Compound	Space group	Functional	Result
IrRuLuBa₃O₉	P6₃mc, no. 186	DFT (r2SCAN)	m_h (∥ ab) 4.2 m₀; c-axis hole effective mass 23 m₀
MnHgS₂	R3̄m, no. 166	DFT (r2SCAN)	m_h (∥ ab) 0.30 m₀; c-axis hole effective mass 0.87 m₀
C₂₆H₂₇NO₄	P1, no. 1	r2SCAN+rVV10	hole effective mass at 23° from [110] 26 m₀; hole effective mass at 7° from [11̄0] 40 m₀
K₃IO₅	P4/nmm, no. 129	DFT (r2SCAN)	m_h (∥ ab) 3.3 m₀
Ba3AsOCl	P21/m	r2SCAN+rVV10	m_h* along b 0.75 m₀; hole mass along the a-axis 6.3 m₀
Am₂SrBaO₆	P2₁/m, no. 11	DFT (r2SCAN)	hole mass 15° off the a-axis 1.6 m₀; hole effective mass at 15° from the normal to the ab plane 4.4 m₀
SrGeSe3	C2/m	r2SCAN+rVV10	hole effective mass at 7° from [101] 0.60 m₀; m_h* along b 1.0 m₀; m_h* (26° from c) 1.1 m₀
Cs3Bi2Br6Cl3	P-3m1	r2SCAN+rVV10	m_h (∥ ab) 2.4 m₀; c-axis hole effective mass 0.60 m₀
Gd3Y13O24	C2	DFT (r2SCAN)	hole effective mass along a* 4.8 m₀; m_h* along b 6.8 m₀; c-axis hole effective mass 11 m₀
BiSrSe₃	P2₁2₁2₁, no. 19	r2SCAN+rVV10	m_h* along b 0.83 m₀; hole mass along the a-axis 1.2 m₀; c-axis hole effective mass 6.1 m₀
Mo₃Na₂Te₃O₁₆	C2, no. 5	DFT (r2SCAN)	hole effective mass at 4° from the normal to the bc plane 0.90 m₀; m_h* (4° from c) 2.0 m₀; m_h* along b 8.7 m₀
C14H22N2Sn	Cmcm	r2SCAN+rVV10	m_h* along b 0.73 m₀; hole mass along the a-axis 1.1 m₀; c-axis hole effective mass 22 m₀
CuHgSeBr	Pmma	r2SCAN+rVV10	m_h* along b 0.78 m₀; hole mass along the a-axis 2.7 m₀; c-axis hole effective mass 37 m₀
Sn₄Au₄ZrHf₂	I4̄2m, no. 121	DFT (r2SCAN)	m_h (∥ ab) 0.30 m₀
Bi3IrS6	P21/m	r2SCAN+rVV10	hole effective mass at 3° from [101] 0.70 m₀; hole effective mass at 17° from [101̄] 1.2 m₀; m_h* along b 2.0 m₀
SnTbRbBr₆	P312, no. 149	r2SCAN+rVV10	m_h (∥ ab) 4.8 m₀; c-axis hole effective mass 5.1 m₀